Computed values

compound; symmetry; theory; lowest zone-center optical phonon frequency (negative if imaginary) [1/cm]
LiZrPd₂; P6₃/mmc, No. 194; PET-OMAD-S (machine-learned potential); 81.17
CuCoAl; P-62m, No. 189; SevenNet-l3i5 (machine-learned potential); -41.97